crystal & space group & functional & isotropic aggregate V_S [km s⁻¹] & Debye temperature (elastic) [K] \\
\hline
Sc4SiGeO10 & I-4m2 & rigid-ion Morse (force field) & 5.062 & 718.7 \\
Sr2MgP2 & Cmc21 & DFT-PBEsol & 3.003 & 333.7 \\
Ba2CoVO6 & Fm-3m, no. 225 & DFT-PBEsol & 3.054 & 439.7 \\
LaCuAu2 & Cmcm, no. 63 & PET-OMat-S (machine-learned potential) & 1.437 & 172.6 \\
Ba4LiCu2AgAs4 & Cm, no. 8 & PET-MAD-S 1.6 (machine-learned potential) & 1.930 & 205.2 \\
FeCoPd2Mn2Ni2 & P2/m, no. 10 & PET-OMat-S (machine-learned potential) & 2.525 & 354.9 \\
Ni4Au2Cu2Ag & Cm, no. 8 & EAM (force field) & 1.551 & 219.9 \\
GaAl3As2PBi & Cm, no. 8 & PET-OMAD-S (machine-learned potential) & 2.554 & 293.2 \\
Fe10CoPd & C2/m, no. 12 & EAM (force field) & 3.001 & 438.3 \\
Ti5V3N2 & I4/mmm, no. 139 & HISS & 4.877 & 683.2 \\
ZrTiTaGe2 & Cmmm, no. 65 & DFT-r2SCAN & 3.291 & 420.7 \\
Co2NiPd5 & P2/m, no. 10 & EAM (force field) & 2.315 & 324.9 \\
Cs4Mg2Cd2Sb3As & Fmm2, no. 42 & DFT-PBEsol & 1.562 & 159.0 \\
NiPdAuZn3 & I4/mmm, no. 139 & DFT-PBEsol & 2.162 & 303.9 \\
Fr8HfZrTe8 & Amm2, no. 38 & PET-MAD-S 1.6 (machine-learned potential) & 0.723 & 64.61 \\
Sc8C4Sb2AsP & Imm2, no. 44 & PET-OMat-S (machine-learned potential) & 3.597 & 461.5 \\